crystal; case; theory; remark; result
wurtzite AlN with B on 4.17% of the cation sites; (0001) film at +1% biaxial strain, one quasi-random Al46B2N48 cell; DFT-PBEsol; the same calculation in r2SCAN+rVV10 missed its lab check; "ordinary component of the high-frequency dielectric tensor, E ⊥ c 4.62; ε∞ (E ∥ c) 4.82"
the gas-phase dissociation SiH2(SMe2) → SiH(SMe2) + H; -; ωB97M-V//ωB97X-D3(BJ); not checked against measurements; 0 K bond dissociation energy 3.30 eV
additional N atom in a-TaN; average over simulation cells, lowest-energy site half occupied, in equilibrium with N2 treated as an ideal gas; DFT (r2SCAN); "not checked against measurements; the glass itself settled at a site, which makes this unsure; a most stable site has a host atom moved to another place, and a lower one may have been missed; a learned potential made the glass"; "log₁₀(p/bar) of the gas at 25 °C -53.8; log₁₀(p/bar) of the gas at 100 °C -41.1; log₁₀(p/bar) of the gas at 400 °C -18.7"
SiHCl3* → SiHCl2* + Cl* on Mo(111); -; harmonic transition-state theory on RPBE//rev-vdW-DF2; "it probably has a faster way to split; the saddle is mainly another motion than the bond's breaking; the reactant is unbound in this method, so this means little"; "log10(k1/s⁻¹), forward step, T = 200 °C 9.0; log10(k1/s⁻¹), forward step, T = 300 °C 9.6; log10(k1/s⁻¹), forward step, T = 400 °C 10.0"
amorphous SiO2 with 4.1 OH per nm², carrying the product of O-H* + MoCp2H2 → O-MoH(C5H5)2* + H2; reaction MoH(C5H5)2* + H2 → MoH2(C5H5)* + CpH, 1.45 nm² cell; optB88-vdW//r2SCAN+rVV10; "not checked against measurements; one patch of a glass that a learned potential made; the precursor's own reaction is doubtful; the slab has a lower form"; reaction energy from the separated reactants to the separated products 2.08 eV
amorphous oxide with a metal composition of In:Ga:Zn = 2:2:1; O atom (bonded to 2 In, 1 Ga and 2 Zn at 1.97 to 2.60 Å), quenched sample no. 3, free of defects; LAK on r2SCAN geometries; "such values missed their lab check; a learned potential made the glass"; ¹⁷O quadrupolar coupling constant C_Q -2.36 MHz
non-crystalline Si3N4 with surface concentrations [NH2] = 4.3 nm⁻² and [NH] = 4.3 nm⁻²; "etch step (*N)2SiF2 + H2O(g) → (*N)SiF2(OH) + *NH (H2O breaking the Si-N back bond; once the site has reacted with 1 HF), reacting Si: initial d(Si-F) = 1.59, 1.60 Å, d(Si-N) = 1.72, 1.73 Å, 1.72 Å bond broken, 1.16 nm² supercell"; HSE06-D3(BJ)//r2SCAN+rVV10; "one patch of a glass that a learned potential made; one site of one small amorphous model; the surface is metastable, as it has a lower form"; "calculated initial thin-slab band gap including surface states 4.62 eV; position of the slab's highest filled level prior to reaction, with the vacuum level set to zero -5.64 eV; pre-reaction lowest unoccupied energy level of the slab with respect to vacuum -1.02 eV"
monolayer MoS2; etch step Cl2(g) → Cl (held as an anion, near the surface but with no covalent bond to it) + Cl (on 1 S) (Cl2 breaking its Cl-Cl bond), surface unit cell of 1.40 nm²; transition-state theory on rev-vdW-DF2//r2SCAN+rVV10; "not checked against measurements; a lower path may exist"; "common logarithm of the reaction frequency per free site in s⁻¹ at 25 °C, gas supplied at 1 Torr -14.5; common logarithm of the reaction frequency per free site in s⁻¹ at 250 °C, gas supplied at 1 Torr -7.1; common logarithm of the reaction frequency per free site in s⁻¹ at 600 °C, gas supplied at 1 Torr -3.1; log10 of the rate constant (s⁻¹) from the adsorbed state at 25 °C -8.7; log10 of the rate constant (s⁻¹) from the adsorbed state at 250 °C 0.3; log10 of the rate constant (s⁻¹) from the adsorbed state at 600 °C 5.0"
gas-phase electron-impact dissociative ionization Re(O)H + e⁻ → H⁺ + ReO + 2e⁻; -; PBE0-D3(BJ)//ωB97X-D3(BJ); "not checked against measurements; a ground state's spin is unsure; lacks the spin-orbit correction"; thermodynamic energy threshold E_thr at 0 K 16.73 eV
CHC overlayer on ZrSi2(021) (Si termination, c < a < b); 0.92 nm² surface supercell; optB88-vdW//rev-vdW-DF2; "not checked against measurements; the surface itself rearranges; lies above a mixture of thinner and denser layers in rev-vdW-DF2"; "E_f per adsorbate at 7.6 nm⁻² (average, referenced to CH4(g) and H2(g)) 3.02 eV; E_f per adsorbate at 8.7 nm⁻² (average, referenced to CH4(g) and H2(g)) 3.12 eV; E_f per adsorbate at 10.9 nm⁻² (average, referenced to CH4(g) and H2(g)) 3.29 eV"
amorphous Hf2Si2O5N2 network; reaction Hf-N + HF → Hf-F + H-N of one molecule with one Hf-N bond, at one 2 Å bond picked as typical, with the attacked Hf bonded to 5 O and 1 N, and the leaving N to 2 Si and 1 Hf at angles of 100° and 139° to the bond, before the molecule comes; r2SCAN+rVV10; a learned potential made the glass; "partial charge of the attacked hafnium from Bader analysis 2.53 e; Bader charge on the leaving N atom -2.10 e"
gaseous GaEtCl2; name: dichloro(ethyl)gallium; CCSD(T)//ωB97X-D3(BJ); not checked against measurements; "adiabatic IE 9.81 eV; adiabatic electron affinity EA_ad 1.13 eV; vertical photodetachment energy of the anion 2.32 eV"
clean Ru(0001); "reaction HfCp(NMe2)3 → C11H22HfN3* + H* (by C-H scission; HfCp(NMe2)3 = (cyclopentadienyl)tris(dimethylamido)hafnium) at a full inhibitor layer of hexafluoroacetylacetone (enol) (bound by Hhfac → C5HO2F6* + ½ H2; 2.5 per nm²), less one molecule per cell,, 1.57 nm² surface unit cell, gas-phase pressure of 10 Pa"; transition-state theory on r2SCAN+rVV10; "not checked against measurements; a product has no bond to the surface, and might desorb; assumes that the H is carried off; with estimated vibrations"; "log10 of the site-normalised net rate (s⁻¹) at 150 °C, parallel reactions not considered 1.5; log10 of the site-normalised net rate (s⁻¹) at 250 °C, parallel reactions not considered 3.6; log10 of the site-normalised net rate (s⁻¹) at 350 °C, parallel reactions not considered 4.0"
gas-phase silylation reaction VOCl3 + Si2H6 → VO(SiH3)Cl2 + SiH3Cl; -; PBE0-D3(BJ)//ωB97X-D3(BJ); not checked against measurements; ΔH‡ (298 K, singlet path, vs. separated reactants) 132.2 kJ/mol
aqueous cleavage of the Ga-O bond of Ga(OH)2(H2O)-OSn(OH)3 (a cluster model of an oxide of In, Ga, Zn or Sn, such as IGZO or ITO) by oxalic acid; 3 added explicit waters, c(etchant) = 1 mol/L, via initial addition of the new group to the metal; ωB97M-V/C-PCM//B3LYP-D4; "this method missed its lab check; the metal has fewer neighbors than in many solids, so may react far more easily than its film; the metal may hold too few waters; ωB97M-V's barriers on metals are below measured ones; forms with a further bridge, which can be much lower, were left out"; "overall free-energy barrier ΔG‡ (25 °C, largest climb from the reactants or any earlier minimum) 62.2 kJ/mol; log₁₀(k_TST/s⁻¹) per bond (25 °C, [etchant] = 1 M) 1.9"
ordinary In–O bond in the vicinity of the interface of amorphous HfO2 on amorphous In3GaZn2O8; 2.3 Å into the amorphous In3GaZn2O8 from interface 1, total charge 0, reaction: among the atoms of In-O + HF, a step that breaks O-H and forms O-H; hybrid DFT (HSE06); "one path at one site in one model; a more direct path may be much lower; not checked against measurements"; "forward reaction barrier 1.49 eV; back-reaction barrier, Eb,rev 1.07 eV"